Computed values

formula, system, method, remark, result
low-density amorphous structure of InGaZnO₄ at 5.24 grams per cubic centimetre, "O atom (neighbours In at 1.97 Å (which has 4 O), Zn at 2.01 Å (4 O), In at 2.07 Å (5 O)), melt-quench model no. 7, without defects, 1 eV smearing, energy calibration from the experimental ZnO peak position", r²SCAN with a full core hole, such values missed their lab check; a learned potential made the glass, "onset energy of the oxygen K-edge NEXAFS spectrum at the 0.25 Mb level 530.78 eV; O K-edge XAS intensity-weighted average energy (IWAE, 528–548 eV) 538.64 eV; O K-edge XAS peak position (1st of 3 peaks) 532.4 eV; photon energy of O K-edge absorption peak 2 of 3 538.1 eV; E_peak (O K-edge absorption, peak 3 of 3) 547.1 eV"
amorphous In-Ga oxide (In:Ga = 1:1), "O atom (neighbours Ga at 1.86 Å (which has 5 O), In at 2.07 Å (4 O), In at 2.16 Å (5 O); 2.78 Å from the defect) at an O vacancy (charge 0; the missing O was bonded to 3 In and 1 Ga; nearest metals Ga at 1.6 Å, In at 2.1 Å, In at 2.3 Å, In at 2.6 Å and In at 3.2 Å), 1 eV broadening, energy scale calibrated to ZnO's measured peak", r²SCAN with half a core hole, such values missed their lab check; a learned potential made the glass, "onset energy of the oxygen K-edge NEXAFS spectrum at the 0.25 Mb level 531.30 eV; O K-edge XAS intensity-weighted average energy (IWAE, 528–548 eV) 538.65 eV; O K-edge XAS peak position (1st of 2 peaks) 533.9 eV; photon energy of O K-edge absorption peak 2 of 2 538.7 eV"
amorphous In-Zn-O with In:Zn = 1:5, "O atom (neighbours Zn at 1.84 Å (which has 4 O), Zn at 1.98 Å (4 O), Zn at 2.05 Å (5 O), In at 2.16 Å (6 O)), melt-quench model no. 3, without defects, 1 eV smearing, energy calibration from the experimental ZnO peak position", r²SCAN with half a core hole, such values missed their lab check; a learned potential made the glass, "onset energy of the oxygen K-edge NEXAFS spectrum at the 0.25 Mb level 531.80 eV; O K-edge XAS intensity-weighted average energy (IWAE, 528–548 eV) 539.19 eV; O K-edge XAS peak position (1st of 3 peaks) 533.8 eV; photon energy of O K-edge absorption peak 2 of 3 538.1 eV; E_peak (O K-edge absorption, peak 3 of 3) 540.7 eV"
amorphous Ga-Zn oxide (Ga:Zn = 1:1), "O atom (neighbours Ga at 1.94 Å (which has 4 O), Zn at 2.05 Å (4 O), Zn at 2.09 Å (5 O), Zn at 2.10 Å (5 O)), defect-free, quenched sample 1, 1 eV broadening, energy scale calibrated to ZnO's measured peak", r²SCAN with a full core hole, such values missed their lab check; a learned potential made the glass, "onset energy of the oxygen K-edge NEXAFS spectrum at the 0.25 Mb level 531.76 eV; O K-edge XAS intensity-weighted average energy (IWAE, 528–548 eV) 538.42 eV; O K-edge XAS peak position (1st of 4 peaks) 532.8 eV; photon energy of O K-edge absorption peak 2 of 4 536.9 eV; E_peak (O K-edge absorption, peak 3 of 4) 540.2 eV; energy position of peak 4 of 4 in the O K-edge X-ray absorption near-edge structure 542.8 eV"
amorphous Ga-Zn-O with Ga:Zn = 1:5, "O atom (neighbours Zn at 1.93 Å (which has 4 O), Zn at 1.98 Å (4 O), Zn at 1.99 Å (3 O), Zn at 2.23 Å (4 O); 3.94 Å from the defect) at an O vacancy (charge +2; the missing O was bonded to 4 Zn; nearest metals Zn at 2.0 Å, Zn at 2.2 Å, Zn at 2.6 Å, Zn at 2.9 Å and Zn at 3.3 Å), spectrum broadened by 1 eV, photon energies calibrated using the experimental ZnO peak", r²SCAN with a full core hole, such values missed their lab check; a learned potential made the glass, "onset energy of the oxygen K-edge NEXAFS spectrum at the 0.25 Mb level 531.77 eV; O K-edge XAS intensity-weighted average energy (IWAE, 528–548 eV) 538.76 eV; O K-edge XAS peak position (1st of 5 peaks) 533.1 eV; photon energy of O K-edge absorption peak 2 of 5 535.9 eV; E_peak (O K-edge absorption, peak 3 of 5) 538.5 eV; energy position of peak 4 of 5 in the O K-edge X-ray absorption near-edge structure 541.4 eV"
amorphous In-Ga oxide (In:Ga = 1:2), "O atom (neighbours Ga at 1.89 Å (which has 6 O), In at 2.06 Å (5 O), In at 2.11 Å (5 O)), defect-free, quenched sample 3, 1 eV broadening, energy scale calibrated to ZnO's measured peak", r²SCAN with half a core hole, such values missed their lab check; a learned potential made the glass, "onset energy of the oxygen K-edge NEXAFS spectrum at the 0.25 Mb level 531.68 eV; O K-edge XAS intensity-weighted average energy (IWAE, 528–548 eV) 539.08 eV; O K-edge XAS peak position (1st of 2 peaks) 533.2 eV; photon energy of O K-edge absorption peak 2 of 2 539.7 eV"
non-crystalline In–Ga–Zn oxide with [In]:[Ga]:[Zn] = 2:1:3, "O atom (of a hydroxyl; neighbours Zn at 2.10 Å (which has 4 O), In at 2.24 Å (6 O), In at 2.30 Å (6 O); H at 0.984 Å; 0.98 Å from the defect) at interstitial H (charge +1; as a hydroxyl; nearest metals Zn at 2.4 Å, Zn at 2.4 Å, In at 2.5 Å, In at 2.6 Å and In at 2.7 Å), spectrum broadened by 1 eV, photon energies calibrated using the experimental ZnO peak", r²SCAN with half a core hole, such values missed their lab check; a learned potential made the glass, "onset energy of the oxygen K-edge NEXAFS spectrum at the 0.25 Mb level 533.50 eV; O K-edge XAS intensity-weighted average energy (IWAE, 528–548 eV) 539.80 eV; O K-edge XAS peak position (1st of 2 peaks) 535.6 eV; photon energy of O K-edge absorption peak 2 of 2 538.3 eV"
amorphous In-Zn oxide (In:Zn = 1:1), "O atom (neighbours Zn at 1.92 Å (which has 4 O), In at 2.09 Å (6 O), In at 2.13 Å (5 O)), defect-free, quenched sample 7, 1 eV broadening, energy scale calibrated to ZnO's measured peak", r²SCAN with a full core hole, such values missed their lab check; a learned potential made the glass, "onset energy of the oxygen K-edge NEXAFS spectrum at the 0.25 Mb level 531.22 eV; O K-edge XAS intensity-weighted average energy (IWAE, 528–548 eV) 538.43 eV; O K-edge XAS peak position (1st of 4 peaks) 533.1 eV; photon energy of O K-edge absorption peak 2 of 4 536.3 eV; E_peak (O K-edge absorption, peak 3 of 4) 538.1 eV; energy position of peak 4 of 4 in the O K-edge X-ray absorption near-edge structure 543.4 eV"
amorphous In-Ga-Zn oxide (In:Ga:Zn = 2:3:1), "O atom (neighbours Ga at 1.88 Å (which has 5 O), Ga at 1.88 Å (4 O), In at 2.15 Å (6 O), Zn at 2.33 Å (5 O)), defect-free, quenched sample 6, 1 eV broadening, energy scale calibrated to ZnO's measured peak", LAK with a full core hole on r²SCAN geometries, such values missed their lab check; a learned potential made the glass, "onset energy of the oxygen K-edge NEXAFS spectrum at the 0.25 Mb level 532.94 eV; O K-edge XAS intensity-weighted average energy (IWAE, 528–548 eV) 538.53 eV; O K-edge XAS peak position (1st of 2 peaks) 535.1 eV; photon energy of O K-edge absorption peak 2 of 2 537.7 eV"
non-crystalline In–Ga–Zn oxide with [In]:[Ga]:[Zn] = 1:4:1, "O atom (of a hydroxyl; neighbours Ga at 1.85 Å (which has 4 O), In at 2.22 Å (6 O); H at 0.969 Å; 0.97 Å from the defect) at interstitial H (charge +1; as a hydroxyl; nearest metals Ga at 2.5 Å, In at 2.7 Å, Ga at 2.8 Å, In at 3.1 Å and Ga at 3.2 Å), spectrum broadened by 1 eV, photon energies calibrated using the experimental ZnO peak", LAK with a full core hole on r²SCAN geometries, such values missed their lab check; a learned potential made the glass, "onset energy of the oxygen K-edge NEXAFS spectrum at the 0.25 Mb level 533.93 eV; O K-edge XAS intensity-weighted average energy (IWAE, 528–548 eV) 539.38 eV; photon energy hν of the single maximum in the O K-edge photoabsorption cross-section 536.0 eV"
amorphous In-Zn-O with In:Zn = 1:2, "O atom (neighbours Zn at 2.02 Å (which has 5 O), Zn at 2.06 Å (4 O), In at 2.38 Å (6 O), In at 2.41 Å (6 O), In at 2.42 Å (6 O)), melt-quench model no. 4, without defects, 1 eV smearing, energy calibration from the experimental ZnO peak position", r²SCAN with half a core hole, such values missed their lab check; a learned potential made the glass, "onset energy of the oxygen K-edge NEXAFS spectrum at the 0.25 Mb level 531.49 eV; O K-edge XAS intensity-weighted average energy (IWAE, 528–548 eV) 538.01 eV; O K-edge XAS peak position (1st of 3 peaks) 533.8 eV; photon energy of O K-edge absorption peak 2 of 3 537.6 eV; E_peak (O K-edge absorption, peak 3 of 3) 543.4 eV"
amorphous In-Zn-O with In:Zn = 2:1, "random O atom, pristine", r²SCAN with half a core hole, such values missed their lab check; a learned potential made the glass, "mean of 64 site-resolved O K-edge NEXAFS onsets (threshold of 0.25 Mb, spectra broadened by 1 eV and calibrated to the experimental peak of ZnO) 531.40 eV; minimum O K-edge absorption onset over 64 sites (cross-section threshold 0.25 Mb, 1 eV broadening, calibrated to the measured ZnO peak) 530.70 eV; photon energy at which the O K-edge absorption cross-section rises to 0.25 Mb (highest of 64 sites, 1 eV broadening, calibrated on the experimental ZnO peak) 532.73 eV; site-to-site variation in the oxygen K-edge onset (1σ, 64 sites) 0.35 eV; mean O K-edge absorption threshold energy over the 4 sites coordinated to 2 In and 1 Zn (defined at 0.25 Mb, 1 eV broadening, energy axis calibrated on the measured ZnO peak) 530.90 eV; mean O K-edge absorption threshold energy over the 9 sites coordinated to 2 In and 2 Zn (defined at 0.25 Mb, 1 eV broadening, energy axis calibrated on the measured ZnO peak) 531.48 eV"
amorphous In-Ga-O with In:Ga = 2:1, "O atom (neighbours In at 2.05 Å (which has 6 O), In at 2.08 Å (6 O), In at 2.15 Å (6 O)), melt-quench model no. 6, without defects, 1 eV smearing, energy calibration from the experimental ZnO peak position", r²SCAN with a full core hole, such values missed their lab check; a learned potential made the glass, "onset energy of the oxygen K-edge NEXAFS spectrum at the 0.25 Mb level 531.54 eV; O K-edge XAS intensity-weighted average energy (IWAE, 528–548 eV) 538.18 eV; O K-edge XAS peak position (1st of 3 peaks) 533.5 eV; photon energy of O K-edge absorption peak 2 of 3 536.5 eV; E_peak (O K-edge absorption, peak 3 of 3) 538.3 eV"
amorphous In-Ga-Zn oxide (In:Ga:Zn = 1:3:6), "O atom (neighbours Zn at 1.95 Å (which has 4 O), In at 2.11 Å (6 O), In at 2.13 Å (5 O)), defect-free, quenched sample 7, 1 eV broadening, energy scale calibrated to ZnO's measured peak", r²SCAN with half a core hole, such values missed their lab check; a learned potential made the glass, "onset energy of the oxygen K-edge NEXAFS spectrum at the 0.25 Mb level 530.78 eV; O K-edge XAS intensity-weighted average energy (IWAE, 528–548 eV) 538.35 eV; O K-edge XAS peak position (1st of 3 peaks) 532.6 eV; photon energy of O K-edge absorption peak 2 of 3 538.1 eV; E_peak (O K-edge absorption, peak 3 of 3) 544.4 eV"
non-crystalline In–Ga–Zn oxide with [In]:[Ga]:[Zn] = 3:1:1, "O atom (neighbours Zn at 2.02 Å (which has 5 O), In at 2.18 Å (6 O), In at 2.25 Å (6 O), In at 2.25 Å (6 O)), melt-quench model no. 7, without defects, 1 eV smearing, energy calibration from the experimental ZnO peak position", LAK with a full core hole on r²SCAN geometries, such values missed their lab check; a learned potential made the glass, "onset energy of the oxygen K-edge NEXAFS spectrum at the 0.25 Mb level 531.83 eV; O K-edge XAS intensity-weighted average energy (IWAE, 528–548 eV) 537.95 eV; O K-edge XAS peak position (1st of 2 peaks) 533.5 eV; photon energy of O K-edge absorption peak 2 of 2 539.0 eV"
amorphous In-Ga-Zn oxide (In:Ga:Zn = 1:3:2), "O atom (neighbours Zn at 1.92 Å (which has 4 O), Zn at 2.03 Å (4 O), In at 2.05 Å (4 O)), defect-free, quenched sample 7, 1 eV broadening, energy scale calibrated to ZnO's measured peak", LAK with a full core hole on r²SCAN geometries, such values missed their lab check; a learned potential made the glass, "onset energy of the oxygen K-edge NEXAFS spectrum at the 0.25 Mb level 531.23 eV; O K-edge XAS intensity-weighted average energy (IWAE, 528–548 eV) 538.08 eV; O K-edge XAS peak position (1st of 2 peaks) 534.0 eV; photon energy of O K-edge absorption peak 2 of 2 537.7 eV"
non-crystalline In–Ga–Zn oxide with [In]:[Ga]:[Zn] = 3:2:1, hydroxyl's O at interstitial H (charge +1), r²SCAN with a full core hole, such values missed their lab check; a learned potential made the glass; some sites include a lasting rearrangement of the glass, "mean O K-edge absorption threshold energy over the 8 sites coordinated to 2 In and 1 Ga (defined at 0.25 Mb, 1 eV broadening, energy axis calibrated on the measured ZnO peak) 533.63 eV; mean O K-edge absorption threshold energy over the 4 sites coordinated to 2 In and 1 Zn (defined at 0.25 Mb, 1 eV broadening, energy axis calibrated on the measured ZnO peak) 533.19 eV; mean O K-edge absorption threshold energy over the 5 sites coordinated to 1 In and 1 Ga (defined at 0.25 Mb, 1 eV broadening, energy axis calibrated on the measured ZnO peak) 533.58 eV; centre of gravity of the oxygen K-edge absorption spectrum over 528–548 eV, with 1 eV broadening and calibration to the measured peak of ZnO, averaged across 32 sites 539.38 eV; min E_centroid across 32 sites for O K-edge XAS (528–548 eV, 1 eV broadening, calibrated on the measured ZnO peak) 538.98 eV; O K-edge XANES centroid energy (max. of 32 sites, range 528–548 eV, broadening 1 eV, calibrated to the expt. ZnO peak) 539.97 eV"
amorphous In-Ga-Zn oxide (In:Ga:Zn = 2:1:1), "O atom (neighbours Ga at 1.82 Å (which has 4 O), In at 2.10 Å (5 O), In at 2.17 Å (6 O)), defect-free, quenched sample 5, 1 eV broadening, energy scale calibrated to ZnO's measured peak", r²SCAN with a full core hole, such values missed their lab check; a learned potential made the glass, "onset energy of the oxygen K-edge NEXAFS spectrum at the 0.25 Mb level 532.01 eV; O K-edge XAS intensity-weighted average energy (IWAE, 528–548 eV) 538.18 eV; O K-edge XAS peak position (1st of 2 peaks) 534.1 eV; photon energy of O K-edge absorption peak 2 of 2 539.4 eV"
non-crystalline In–Ga–Zn oxide with [In]:[Ga]:[Zn] = 10:1:1, "O atom (neighbours Ga at 1.91 Å (which has 4 O), In at 2.11 Å (5 O), In at 2.26 Å (6 O), In at 2.30 Å (6 O)), melt-quench model no. 6, without defects, 1 eV smearing, energy calibration from the experimental ZnO peak position", LAK with a full core hole on r²SCAN geometries, such values missed their lab check; a learned potential made the glass, "onset energy of the oxygen K-edge NEXAFS spectrum at the 0.25 Mb level 531.96 eV; O K-edge XAS intensity-weighted average energy (IWAE, 528–548 eV) 538.40 eV; O K-edge XAS peak position (1st of 2 peaks) 533.8 eV; photon energy of O K-edge absorption peak 2 of 2 537.7 eV"
amorphous Ga-Zn oxide (Ga:Zn = 1:2), "O atom (neighbours Zn at 1.97 Å (which has 4 O), Zn at 1.99 Å (4 O), Ga at 2.06 Å (5 O), Zn at 2.11 Å (5 O); 2.62 Å from the defect) at an O vacancy (charge +2; the missing O was bonded to 4 Zn; nearest metals Zn at 2.2 Å, Zn at 2.6 Å, Zn at 3.0 Å, Ga at 3.1 Å and Zn at 3.2 Å), 1 eV broadening, energy scale calibrated to ZnO's measured peak", LAK with a full core hole on r²SCAN geometries, such values missed their lab check; a learned potential made the glass, "onset energy of the oxygen K-edge NEXAFS spectrum at the 0.25 Mb level 531.81 eV; O K-edge XAS intensity-weighted average energy (IWAE, 528–548 eV) 538.38 eV; O K-edge XAS peak position (1st of 3 peaks) 534.2 eV; photon energy of O K-edge absorption peak 2 of 3 538.4 eV; E_peak (O K-edge absorption, peak 3 of 3) 544.5 eV"
non-crystalline In–Ga–Zn oxide with [In]:[Ga]:[Zn] = 1:1:4, "O atom (neighbours Ga at 1.86 Å (which has 4 O), Zn at 1.93 Å (4 O), In at 2.13 Å (3 O); 2.64 Å from the defect) at an O vacancy (charge 0; the missing O was bonded to 1 In and 2 Zn; nearest metals Zn at 1.6 Å, Zn at 1.7 Å, In at 1.8 Å, Zn at 2.8 Å and In at 3.0 Å), spectrum broadened by 1 eV, photon energies calibrated using the experimental ZnO peak", r²SCAN with a full core hole, such values missed their lab check; a learned potential made the glass, "onset energy of the oxygen K-edge NEXAFS spectrum at the 0.25 Mb level 531.79 eV; O K-edge XAS intensity-weighted average energy (IWAE, 528–548 eV) 538.35 eV; O K-edge XAS peak position (1st of 2 peaks) 535.4 eV; photon energy of O K-edge absorption peak 2 of 2 543.2 eV"
amorphous In-Ga-O with In:Ga = 1:5, "O atom (neighbours Ga at 1.95 Å (which has 5 O), In at 2.08 Å (5 O), In at 2.09 Å (6 O), Ga at 2.27 Å (5 O)), melt-quench model no. 1, without defects, 1 eV smearing, energy calibration from the experimental ZnO peak position", LAK with a full core hole on r²SCAN geometries, such values missed their lab check; a learned potential made the glass, "onset energy of the oxygen K-edge NEXAFS spectrum at the 0.25 Mb level 531.98 eV; O K-edge XAS intensity-weighted average energy (IWAE, 528–548 eV) 538.74 eV; O K-edge XAS peak position (1st of 3 peaks) 534.0 eV; photon energy of O K-edge absorption peak 2 of 3 538.6 eV; E_peak (O K-edge absorption, peak 3 of 3) 542.4 eV"
amorphous In-Ga-Zn oxide (In:Ga:Zn = 1:2:1), "O atom (neighbours Ga at 1.83 Å (which has 4 O), Ga at 1.85 Å (5 O), Zn at 1.97 Å (4 O), Ga at 2.31 Å (4 O); 3.03 Å from the defect) at an O vacancy (charge 0; the missing O was bonded to 1 In and 2 Ga; nearest metals Ga at 1.5 Å, Ga at 1.6 Å, In at 2.3 Å, Zn at 2.9 Å and Zn at 2.9 Å), 1 eV broadening, energy scale calibrated to ZnO's measured peak", r²SCAN with half a core hole, such values missed their lab check; a learned potential made the glass, "onset energy of the oxygen K-edge NEXAFS spectrum at the 0.25 Mb level 532.91 eV; O K-edge XAS intensity-weighted average energy (IWAE, 528–548 eV) 539.68 eV; O K-edge XAS peak position (1st of 3 peaks) 536.6 eV; photon energy of O K-edge absorption peak 2 of 3 539.6 eV; E_peak (O K-edge absorption, peak 3 of 3) 543.8 eV"
amorphous In2O3, "O atom (neighbours In at 2.01 Å (which has 5 O), In at 2.08 Å (5 O), In at 2.09 Å (5 O); 2.44 Å from the defect) at an O vacancy (charge +2; the missing O was bonded to 3 In; nearest metals In at 2.1 Å, In at 2.2 Å, In at 2.4 Å, In at 2.8 Å and In at 3.3 Å), 1 eV broadening, energy scale calibrated to ZnO's measured peak", r²SCAN with a full core hole, such values missed their lab check; a learned potential made the glass, "onset energy of the oxygen K-edge NEXAFS spectrum at the 0.25 Mb level 531.10 eV; O K-edge XAS intensity-weighted average energy (IWAE, 528–548 eV) 538.22 eV; O K-edge XAS peak position (1st of 4 peaks) 532.4 eV; photon energy of O K-edge absorption peak 2 of 4 536.0 eV; E_peak (O K-edge absorption, peak 3 of 4) 541.3 eV; energy position of peak 4 of 4 in the O K-edge X-ray absorption near-edge structure 545.5 eV"
non-crystalline In–Ga–Zn oxide with [In]:[Ga]:[Zn] = 1:1:2, "O atom (neighbours Ga at 1.94 Å (which has 4 O), Zn at 2.00 Å (4 O), Zn at 2.02 Å (3 O), Zn at 2.04 Å (4 O); 2.5 Å from the defect) at an O vacancy (charge 0; the missing O was bonded to 2 In and 2 Zn; nearest metals Zn at 1.6 Å, In at 1.9 Å, In at 2.4 Å, Zn at 2.6 Å and Ga at 3.3 Å), spectrum broadened by 1 eV, photon energies calibrated using the experimental ZnO peak", LAK with a full core hole on r²SCAN geometries, such values missed their lab check; a learned potential made the glass, "onset energy of the oxygen K-edge NEXAFS spectrum at the 0.25 Mb level 532.34 eV; O K-edge XAS intensity-weighted average energy (IWAE, 528–548 eV) 538.50 eV; O K-edge XAS peak position (1st of 2 peaks) 534.5 eV; photon energy of O K-edge absorption peak 2 of 2 544.8 eV"
non-crystalline In–Ga–Zn oxide with [In]:[Ga]:[Zn] = 5:1:6, O atom (of those within 4 Å) whose 1s level changes most at an O vacancy (charge 0), r²SCAN with a full core hole, such values missed their lab check; a learned potential made the glass; some sites may ionize in a larger cell; some sites include a lasting rearrangement of the glass, "mean O K-edge absorption threshold energy over the 5 sites coordinated to 1 In and 3 Zn (defined at 0.25 Mb, 1 eV broadening, energy axis calibrated on the measured ZnO peak) 531.69 eV; centre of gravity of the oxygen K-edge absorption spectrum over 528–548 eV, with 1 eV broadening and calibration to the measured peak of ZnO, averaged across 26 sites 538.38 eV; min E_centroid across 26 sites for O K-edge XAS (528–548 eV, 1 eV broadening, calibrated on the measured ZnO peak) 537.83 eV; O K-edge XANES centroid energy (max. of 26 sites, range 528–548 eV, broadening 1 eV, calibrated to the expt. ZnO peak) 538.81 eV; O K-edge NEXAFS centroid variability between sites (1 SD, n = 26) 0.23 eV; center of gravity of the O K-edge absorption between 528 and 548 eV, averaged over the 3 sites with 1 Ga and 3 Zn nearest neighbors (1 eV broadening, calibrated against the experimental ZnO peak) 538.55 eV"
non-crystalline In–Ga–Zn oxide with [In]:[Ga]:[Zn] = 2:2:1, "O atom (of a hydroxyl; neighbours Zn at 1.99 Å (which has 4 O), In at 2.12 Å (6 O), In at 2.55 Å (6 O); H at 0.985 Å; 0.98 Å from the defect) at interstitial H (charge +1; as a hydroxyl; nearest metals Zn at 2.5 Å, Zn at 2.7 Å, Ga at 2.8 Å, In at 2.8 Å and In at 2.9 Å), spectrum broadened by 1 eV, photon energies calibrated using the experimental ZnO peak", r²SCAN with a full core hole, such values missed their lab check; a learned potential made the glass, "onset energy of the oxygen K-edge NEXAFS spectrum at the 0.25 Mb level 533.40 eV; O K-edge XAS intensity-weighted average energy (IWAE, 528–548 eV) 539.31 eV; photon energy hν of the single maximum in the O K-edge photoabsorption cross-section 538.4 eV"
amorphous In-Zn oxide (In:Zn = 5:1), "mean spectrum of 8 random O atoms, defect-free, quenched sample 3, 1 eV broadening, energy scale calibrated to ZnO's measured peak", LAK with a full core hole on r²SCAN geometries, such values missed their lab check; a learned potential made the glass, "onset energy of the oxygen K-edge NEXAFS spectrum at the 0.25 Mb level 531.36 eV; O K-edge XAS intensity-weighted average energy (IWAE, 528–548 eV) 538.19 eV; O K-edge XAS peak position (1st of 2 peaks) 533.4 eV; photon energy of O K-edge absorption peak 2 of 2 537.7 eV"
amorphous In-Ga-Zn oxide (In:Ga:Zn = 2:1:2), "O atom (neighbours Zn at 1.97 Å (which has 4 O), In at 2.05 Å (4 O), In at 2.17 Å (6 O), Zn at 2.44 Å (5 O); 2.22 Å from the defect) at an O vacancy (charge +2; the missing O was bonded to 2 In, 1 Ga and 1 Zn; nearest metals Zn at 2.0 Å, Ga at 2.5 Å, In at 2.6 Å, In at 2.7 Å and Ga at 2.8 Å), 1 eV broadening, energy scale calibrated to ZnO's measured peak", r²SCAN with half a core hole, such values missed their lab check; a learned potential made the glass, "onset energy of the oxygen K-edge NEXAFS spectrum at the 0.25 Mb level 530.94 eV; O K-edge XAS intensity-weighted average energy (IWAE, 528–548 eV) 538.18 eV; photon energy hν of the single maximum in the O K-edge photoabsorption cross-section 535.2 eV"